Simulation summary

When the B(i) defect in 3C-SiC (F-43m) (charge +1) is calculated with r²SCAN, the d_B–C (3 nearest C) is 1.70 angstrom, the longitudinal force constant ΦL(B–C) for the 3 C atoms nearest to B is 6.1 eV/Å², the d_B–Si (3 nearest Si) is 1.98 angstrom and the longitudinal force constant ΦL(B–Si) for the 3 Si atoms nearest to B is 10.3 eV/Å².